First-principles data

SrMoO4 (P4/nbm)
functional: r²SCAN
ΔH_f: -2.8 eV/atom
expt.: SrMoO4 (I41/a): formation enthalpy = -1544 kJ/mol

Sc3Al4Ge2 (P-62m)
functional: SevenNet-l3i5 (machine-learned potential)
ΔH_f: -0.6 eV/atom

W3Te5S (Cm)
functional: r²SCAN
remark: doubtful: it includes the strain energy of another functional's geometry
ΔH_f: -0.2 eV/atom

Hf₄C₂AsTe (P6̄m2)
functional: optB88-vdW
ΔH_f: -1.0 eV/atom

ScPt₂In (I4̄m2)
functional: PBEsol
ΔH_f: -0.9 eV/atom

AgCuZnAl (F4̄3m)
functional: HSE06
ΔH_f: -0.1 eV/atom

Rb3AuBr2 (Immm)
functional: r²SCAN
ΔH_f: -1.5 eV/atom

Ga₃AlN₂As₂ (Pmm2)
functional: HSE06
remark: doubtful: it includes the strain energy of another functional's geometry
ΔH_f: -0.3 eV/atom